DFT results

At the rev-vdW-DF2 on r2SCAN+rVV10 geometries level, one N2 molecule in SiO₂ with an amorphous structure (in the ring of 8 Si and 8 O forming one cell's limiting constriction, whose centre lies 2.04 Å from the nearest atom of the undistorted network, shortest contact 2.59 Å for N···O) (remark: not checked against measurements; a learned potential made the glass) shows a permeation activation energy E_P (maximum along the most favorable pathway through the glass, measured from the free gas) of 1.08 eV and an activation energy for diffusion, from the most stable site to the top of the easiest path through the glass of 1.36 eV.